Computed values

| compound | space group | functional | remark | incompressibility [GPa] | expt. |
|---|---|---|---|---|---|
| NaAg4Sb2 | R-3m | PET-OMAD-S (machine-learned potential) | - | 43 | - |
| Al₃Ni | Pm-3m | DFT-PBE | - | 112 | - |
| zinc-blende SnGe | - | DFT-PBEsol | - | 53 | - |
| NaLiCo₂O₄ | P2/m | MACE-MPA-0 (machine-learned potential) | - | 105 | - |
| TaRu₃ | Pm-3m | DFT-r2SCAN | - | 293 | - |
| Ti₂Al₃ | R-3m | EAM (force field) | - | 57 | - |
| Pb₂CGe | P-4m2 | PET-OMAD-S (machine-learned potential) | - | 57 | - |
| Ca₅CdO₆ | Cm | MACE-MPA-0 (machine-learned potential) | - | 80 | - |
| YIn₂AlO₆ | R3 | SevenNet-l3i5 (machine-learned potential) | - | 149 | - |
| SnSi₃C₂Ge₂ | P3m1 | PET-OMAD-S (machine-learned potential) | - | 105 | - |
| InN | F-43m | DFT-r2SCAN | - | 139 | InN (wurtzite, P63mc): bulk modulus = 125 GPa (X-ray diffraction) |
| ScOBiS₂ | P4/nmm | MACE-MPA-0+D3(BJ) (machine-learned potential) | doubtful: the cell is unstable against strain in DFT | 77 | - |
| BaAlGe | P-6m2 | PBEsol+D3(BJ) | - | 52 | - |
| Ti₄PtAl₇ | Pmmm | PET-OMat-S (machine-learned potential) | - | 117 | - |
| W₂CrOsO₁₂ | Imm2 | PET-OMat-S (machine-learned potential) | - | 145 | - |
| Cd₂Zn₂S₃Se | P3m1 | DFT-PBEsol | - | 64 | - |
| PtNiGeSi | Pmn2₁ | SevenNet-l3i5 (machine-learned potential) | - | 149 | - |
| γ′-GaNi₃ | - | SevenNet-l3i5 (machine-learned potential) | - | 188 | - |
| TaW₆ | Fmmm | GFN1-xTB (tight binding) | - | 283 | - |
| Bi₂Sb₄Se₂Te₇ | Cm | PET-MAD-S 1.6+D3(BJ) (machine-learned potential) | - | 29 | - |
| ZnSiO₃ | R32 | rigid-ion Morse (force field) | - | 220 | ZnSiO3 (ilmenite): bulk modulus = 216 GPa (K' assumed 4, static compression XRD) |
| WMoNi₆ | P-6m2 | MACE-MPA-0 (machine-learned potential) | - | 210 | - |
| In₄AlSb₅ | R3m | PET-MAD-S 1.6+D3(BJ) (machine-learned potential) | - | 46 | - |
| GaAlP₂ | R3m | PET-OMat-S (machine-learned potential) | - | 78 | - |